Simulation summary

ScAl7N8 (space group Cm), Ir_Al center, ordered alloy, Wyckoff position 2a, coordinated by 4 N at an average distance of 1.91 Å
functional: r2SCAN
remark: this charge state isn't settled
iridium Bader net charge at a total defect charge of 0: 0.78 e
iridium Bader net charge at a total defect charge of -1: 0.45 e